Simulation summary

r2SCAN-D4/SMD//B3LYP-D4 with 12 explicit outer waters predicts that [Co(H2O)6]^2+ + C7H6N2 <=> [Co(C7H6N2)(H2O)5]^2+ + H2O (aqueous) (ligand, in any protonation state: benzimidazole) (remark: the same calculation in ωB97M-V/SMD missed its lab check; the method's mean absolute error on like measurements is 1.9 log units) has a decadic logarithm of the complexation constant at 25 °C of 3.6. r2SCAN + Boltzmann transport gives TiAl3-type TaPd3 (remark: this method missed its lab check) an a-axis phonon-limited resistivity at 295 K of 8.87 μΩ cm, a ρc(295 K), phonon-limited of 12.3 μΩ cm and a phonon-limited electrical resistivity at 295 K, averaged over directions of 9.78 μΩ cm. B3LYP-D4/C-PCM with 12 explicit outer waters gives [Ga(C6H5N3)(H2O)5]³⁺(aq) (octahedral, singlet, ligand bound by 1 ring N, protonated at ring N; ligand, in any protonation state: benzotriazole) a dav(Ga–N_ring) of 2.038 Å, a mean bond length ⟨Ga–Ow⟩ of 2.007 Å, a number of solute–H···OH₂ hydrogen bonds to the outer waters of 11 and a count of accepted hydrogen bonds from outer-sphere water of 1. rev-vdW-DF2 gives cyclo-CH2CH2CH2CH2CH2CH adsorbed on Ru(0001) a minimum adsorbate–surface C–Ru distance of 2.19 Å, a minimum adsorbate–surface H–Ru distance of 1.87 Å, an intra-adsorbate C–H bond length of 1.18 Å and a length of the longest C-C bond within the adsorbed species of 1.54 Å.